Computed values

| Formula | Space group | Case | Functional | Remark | Result |
|---|---|---|---|---|---|
| iridium (Ir) | Fm-3m, cubic | free-standing 4.04 nm thick (100) film, 21 monolayers | RPBE on rescaled r2SCAN geometries | this method missed its lab check on elements' work functions | work function Φ 5.40 eV |
| MeOH adsorbed on hydroxylated anatase TiO2(001), with 4.7 terminal OH per nm² | - | coverage 0.78 per nm², intact | r2SCAN+rVV10 | the real surface's reconstruction is left out | O-H(surf)···O hydrogen bond length (shortest, H···O) 1.51 angstrom; largest change in oxygen-hydrogen bond length on adsorption 0.022 angstrom; largest change in carbon-oxygen bond length on adsorption 0.011 angstrom; largest change in carbon-hydrogen bond length on adsorption -0.004 angstrom |
| amorphous 1:2:1 indium-gallium-zinc oxide | - | Ga atom (bonded to 4 O at 1.83 to 1.86 Å), sample 3, generated by quenching, no defect introduced | LAK on r2SCAN geometries | such values missed their lab check; a learned potential made the glass | nuclear quadrupole coupling constant C_Q of ⁷¹Ga 10.0 MHz |
| nickel monoaluminide (NiAl) | Pm-3m, cubic | (2 -1 1) surface, unreconstructed, vicinal to Al-ended (100), second lowest-energy edge termination in PBEsol at midway chemical potentials, whose least coordinated atom is Ni with 8 neighbours, with 1 fewer Al atom per period than the crystal and its terraces would have | r2SCAN+rVV10 on rescaled PBEsol geometries | not checked against measurements | electron work function 4.5 eV |
| fluorinated α-Al2O3(1-102) (8.2 nm⁻² terminal F, 8.2 nm⁻² bridging F) with adsorbed HF | - | not dissociated, surface concentration 0.82E14 cm-2 | HSE06-D3//r2SCAN+rVV10 | not checked against measurements; partly dissociated, with a bond stretched by over 18%; the surface is metastable, as it has a lower form; a bond of the surface opens | adsorption energy, negative when adsorption is favourable -1.30 eV |
| gas-phase dissociative ionization e⁻ + GeMe(OMe)2 → Ge(OMe)2⁺ (rearranged) + CH3 + 2 e⁻ | - | - | r2SCAN-D4//ωB97X-D3(BJ) | not checked against measurements | thermochemical threshold Eth(0 K) 9.78 eV |
| clean GaN(0001) 2x2, Ga adatom model | - | neutral C atom on N's site, surface cell area 1.05 nm² | r2SCAN+rVV10 | this method missed its lab check; the polar slab has an unscreened field | 6th-to-2nd-layer segregation energy, negative when segregation is favoured -0.62 eV; energy of the atom in the fourth layer relative to the sixth layer -0.31 eV |
| SnS-structured monolayer SnTe | - | biaxial strain of +1%, optimized from a polar starting geometry | LDA | not checked against measurements | in-plane lattice constant along armchair 4.480 angstrom; length of the zigzag lattice vector 4.480 angstrom; thickness t between the top and bottom planes of atoms 3.09 angstrom; armchair-axis polar displacement δ of the metal atoms 0.065 angstrom; 2D in-plane polarisation 75 pC/m; effective charge from the dipole moment per metal atom divided by its polar displacement 7.2 e |
| GeSi3 | P-4m2, tetragonal | vanadium dopant on a silicon site, ordered alloy, Wyckoff position 2g with 2 Si and 2 Ge neighbors at an average distance of 2.38 Å | r2SCAN with HSE06 band edges | this method missed its lab check | highest thermodynamically stable charge state 0.00 e; minimum stable charge state -1 e |
| polar Pca2₁ phase of Hf0.5Zr0.5O2 with 6.25 cat.% Y and compensating vacancies on 1.56% of O sites | - | coherent with the (111) plane of the polar phase at +2% biaxial strain, in its own most stable orientation, one SQS supercell (Hf15Zr15Y2O63) | HSE06 on r2SCAN+rVV10 geometries | not checked against measurements | E_HOMO − E_HOMO(polar Pca2_1 film), anion-aligned 0.00 eV; CBM relative to the polar Pca21 film's CBM, anion-aligned 0.00 eV |
| gaseous IrFCl3 | - | name: trichlorofluoroiridium | r2SCAN-D4//ωB97X-D3(BJ) | - | doublet-state electronic energy with respect to the quartet state 0.74 eV |
| amorphous In-Zn mixed oxide with a molar In-to-Zn ratio of 1:5 | - | O atom (bonded to 1 In and 3 Zn; 3.44 Å from the defect) at interstitial H (charge -1; as H on metal; nearest metals Zn at 1.6 Å, Zn at 1.7 Å, Zn at 2.7 Å, Zn at 2.7 Å and Zn at 2.8 Å) | LAK on r2SCAN geometries | such values missed their lab check; a learned potential made the glass; usually not the lowest form at this charge; the sign means little, as η is near 1 | ¹⁷O C_Q -2.68 MHz |
| an isolated pair of neutral Cr and As atoms | - | lowest electronic state found, classical scattering by the repulsive part of the potential, by centre-of-mass energy | scalar-relativistic r2SCAN | not checked against measurements | cross section for momentum transfer at an energy of 100 eV 3.75 Å²; cross section for momentum transfer at an energy of 300 eV 2.30 Å²; cross section for momentum transfer at an energy of 1000 eV 1.17 Å²; cross section for momentum transfer at an energy of 3000 eV 0.590 Å² |
| Rh interstitial in a-Zr41Si11N48 | - | atom relaxed after insertion at the largest voids, unweighted mean over sites | RPBE on r2SCAN geometries | the same calculation in r2SCAN missed its lab check; a learned potential made the glass; single hops understate the barrier to diffusion | lowest barrier for a single hop 1.01 eV; formation energy of the saddle-point configuration of the lowest-barrier hop, with μ_Rh = E(bulk Rh) 0.97 eV |
| reaction CO* → C* + O* on Mo/N-terminated β-Mo2N(001) | - | - | rev-vdW-DF2 | this method missed its lab check | activation energy from the adsorbed reactant 1.04 eV; apparent activation energy relative to the gas-phase reactant -0.99 eV |
| InGaZnO4 in a low-density amorphous state at 5.24 g/cm³ | - | O atom (bonded to 1 In, 1 Ga and 2 Zn; 2.66 Å from the defect) at an O vacancy holding one H (charge +1; as H on metal; the missing O was bonded to 2 Ga and 1 Zn; nearest metals Ga at 1.7 Å, Zn at 1.8 Å, Ga at 2.8 Å, Zn at 3.4 Å and Ga at 3.7 Å) | LAK on r2SCAN geometries | such values missed their lab check; a learned potential made the glass; the structure isn't a minimum in HSE06; includes a lasting rearrangement of the glass | ¹⁷O C_Q 2.67 MHz |